Computed values

## reactant complex of the gas-phase abstraction Rh(Me-amd)(CO)2 + NH2 → Rh(CH3NC(CH2)NCH3)(CO)2 + NH3, doublet; Me-amd: N,N'-dimethylacetamidinate
PBE0-D3(BJ)//ωB97X-D3(BJ) results
remark: not checked against measurements
relative enthalpy ΔH at 298 K (isolated reactants taken as zero): -16.9 kJ mol⁻¹